Simulation summary

When Si2GeO6 (space group C222) (at 10 GPa) is calculated with GLLB-SC, the electron effective mass is 0.61 m₀.
We ran GGA-PBEsol on rhombohedral HfO₃Zn (space group R3c, rhombohedral) ([11-20]–[0001] shear strain: +4.5%) and found that its electron effective mass is 0.39 m₀.
When orthorhombic AlB₃N₄ (space group Imm2, orthorhombic) is calculated with r2SCAN+D3(BJ), the electron effective mass is 0.71 m₀.
We ran GGA-PBE on Zn6HgTe7 (space group R3m) and found that its electron effective mass is 0.05 m₀.
When a two-dimensional structure of Mo₂S₅Se₃W₂ (+1.2% in-plane uniaxial strain perpendicular to the shortest lattice vector) is calculated with optB88-vdW, the electron effective mass is 0.44 m₀.
We ran GGA-PBEsol on monoclinic CrKO₇P₂ (space group C2, monoclinic) (with the lattice vectors of KCrAs₂O₇) (remark: doubtful) and found that its electron effective mass is 2.44 m₀.
We ran rSCAN on cubic calcium titanate (space group Pm-3m, cubic) and found that its electron effective mass is 0.59 m₀.
We ran r2SCAN+rVV10 on cubic HfKLaO₆Ti (space group F-43m, cubic) (at p = 12 GPa) (remark: doubtful) and found that its electron effective mass is 0.62 m₀.
We ran GGA-PBEsol on trigonal Al₂GaP₃ (space group P3m1, trigonal) and found that its electron effective mass is 0.33 m₀.
We ran GGA-PBE on ScInGa2O6 (space group R3) (+1.5% biaxial strain in the (0001) plane) and found that its electron effective mass is 0.28 m₀.
When monoclinic C₆Si₅Sn (space group Cm, monoclinic) (-2.4% equibiaxial strain in (001)) is calculated with GGA-PBEsol, the electron effective mass is 0.37 m₀.
We ran SCAN on YIn2AlO6 (space group R3) (+1.6% uniaxial strain along [0001]) and found that its electron effective mass is 0.32 m₀.